BaIrNiO6Rb in R-3m | DFT-r2SCAN (remark: the magnetic order is undecided) | net moment 0.40 μB per atom
Co3SiTa2 in Cmcm | DFT-r2SCAN (remark: the magnetic order is undecided) | net moment 0.00 μB per atom
CuIrTi6 in Pm-3 | DFT-r2SCAN | net moment 0.00 μB per atom
YHfSnN3 in P21/m | r²SCAN+rVV10 | net moment 0.00 μB per atom
GeMoO4 in C2/m | DFT-r2SCAN | net moment 0.00 μB per atom
AcCoO3 in C2/c | r²SCAN+U | net moment 0.00 μB per atom
FeScSi in Pnma | DFT-r2SCAN | net moment 0.00 μB per atom
digallium tritelluride (Ga2Te3) in P21/c | DFT-r2SCAN | net moment 0.00 μB per atom
C4GaV8 in C2/m | DFT-r2SCAN | net moment 0.00 μB per atom
BaNi2Al in P21/m | DFT-r2SCAN | net moment 0.00 μB per atom
C3Sr2 in Pnnm | DFT-r2SCAN | net moment 0.00 μB per atom
BaO6SrTaY in Pc | DFT-r2SCAN | net moment 0.00 μB per atom
As4MgNi5 in P41 | r²SCAN+rVV10 | net moment 0.00 μB per atom
silicon dioxide (SiO2) in I-42d | DFT-r2SCAN | net moment 0.00 μB per atom
O5W2Zn in P3m1 | DFT-r2SCAN | net moment 0.00 μB per atom
O7Ta2Zr in Pnna | r²SCAN+rVV10 | net moment 0.00 μB per atom